DFT results

kinetic Monte Carlo on the mean of r²SCAN and BEEF-vdW gives atomic oxygen on the Ru(0001) surface following a 3 L O2 exposure at 350 K an oxygen coverage of 0.28 ML. kinetic Monte Carlo on r²SCAN (VASP) gives oxygen on W(110), after 16.9 L of O2 at 300 K an oxygen coverage of 0.35 ML. kinetic Monte Carlo on the mean of r²SCAN and BEEF-vdW gives atomic oxygen on the Ti(0001) surface following a 100 L O2 exposure at 250 K (remark: a bulk oxide is more stable) an oxygen coverage of 1 ML. kinetic Monte Carlo on r²SCAN (VASP) gives oxygen on Pd(111), after 3 L of O2 at 350 K an oxygen coverage of 0.06 ML. kinetic Monte Carlo on the mean of r²SCAN and BEEF-vdW predicts that oxygen on Mo(110), after 30 L of O2 at 200 K has an oxygen coverage of 0.98 ML. kinetic Monte Carlo on BEEF-vdW (VASP, hop ceiling: 10) predicts that oxygen on the Ru(0001)-supported Rh monolayer following 30 L O2 exposure at 200 K has an oxygen coverage of 0.34 ML. kinetic Monte Carlo on r²SCAN (VASP) gives oxygen on a monolayer of Pt on Ru(0001), after 1 L of O2 at 450 K an oxygen coverage of 0.00 ML. kinetic Monte Carlo on the mean of r²SCAN and BEEF-vdW gives atomic oxygen on the Rh(111) surface following a 1 L O2 exposure at 450 K an oxygen coverage of 0.10 ML. kinetic Monte Carlo on the mean of r²SCAN and BEEF-vdW gives atomic oxygen on the Co(0001) surface following a 10 L O2 exposure at 300 K (remark: a bulk oxide is more stable) an oxygen coverage of 0.34 ML. kinetic Monte Carlo on BEEF-vdW (VASP) gives oxygen on the Pt(111)-supported Pd monolayer following 10 L O2 exposure at 450 K an oxygen coverage of 0.00 ML. kinetic Monte Carlo on r²SCAN (VASP) predicts that atomic oxygen on the Ni(111) surface following a 106 L O2 exposure at 400 K has an oxygen coverage of 0.43 ML. kinetic Monte Carlo on BEEF-vdW (VASP) predicts that atomic oxygen on the Os(0001) surface following a 3 L O2 exposure at 200 K has an oxygen coverage of 0.61 ML. kinetic Monte Carlo on BEEF-vdW (VASP) gives oxygen on the Pt(111)-supported Rh monolayer following 1000 L O2 exposure at 400 K an oxygen coverage of 0.76 ML. kinetic Monte Carlo on BEEF-vdW (VASP) predicts that oxygen on the W(110)-supported Mo monolayer following 10 L O2 exposure at 300 K has an oxygen coverage of 0.80 ML. kinetic Monte Carlo on PET-MAD (a learned potential) gives atomic oxygen on the Ta(110) surface following a 1000 L O2 exposure at 400 K an oxygen coverage of 0.94 ML. kinetic Monte Carlo on BEEF-vdW (VASP) predicts that oxygen on the Ir(111)-supported Pt monolayer following 30 L O2 exposure at 200 K has an oxygen coverage of 0.00 ML. kinetic Monte Carlo on BEEF-vdW (VASP) predicts that atomic oxygen on the Zr(0001) surface following a 13.2 L O2 exposure at 300 K has an oxygen coverage of 0.89 ML.